DFT results

[DFT (PBEsol)] TaAlPb2O6 (#123) (remark: doubtful): electron effective mass m* = 0.42 m_0
[DFT (r2SCAN)] Ta2BiLuSe8 (#8): electron effective mass m* = 0.41 m_0
[DFT-LDA] ordered Sn0.5Si0.5O2 (#5), under 3 GPa pressure: electron effective mass m* = 0.52 m_0
[DFT (PBEsol)] ordered InGa0.5Al0.5O3 (#8): electron effective mass m* = 0.23 m_0
[GLLB-SC] YGaAl4N6 (Cm), +4.5% biaxial strain in the (100) plane, other dimensions held: electron effective mass m* = 0.26 m_0
[DFT (r2SCAN)] ordered In0.5Sc0.5N (#156): electron effective mass m* = 0.22 m_0
[DFT (PBEsol)] TiWO5 (I4mm) (remark: doubtful): electron effective mass m* = 0.37 m_0
[PBEsol+SOC] HgF2 (#225), under 2.5 GPa pressure: electron effective mass m* = 0.27 m_0
[DFT-LDA] SnS2 (#87), under uniaxial strain of -0.75% in the [001] direction (remark: doubtful: the gap is so narrow that the bands may be inverted): electron effective mass m* = 0.16 m_0
[revPBE] ordered Cd0.5Zn0.5Te (#156): electron effective mass m* = 0.09 m_0
[mBJ] In2GaAlS5O (Cm), -1.2% uniaxial strain along [010]: electron effective mass m* = 0.25 m_0
[rev-vdW-DF2] MoW3S6Se2 (Cm) (remark: doubtful): electron effective mass m* = 0.53 m_0
[DFT (PBEsol)] KScSn2O6 (Amm2): electron effective mass m* = 0.23 m_0
[PBE+D3(BJ)] SnO (#31), ε = +2% along [001], all other strain components zero: electron effective mass m* = 0.33 m_0
[DFT (PBEsol)] GeSi2N4 (R3m): electron effective mass m* = 0.37 m_0
[DFT-LDA] GeBi3SbS7 (#156): electron effective mass m* = 0.22 m_0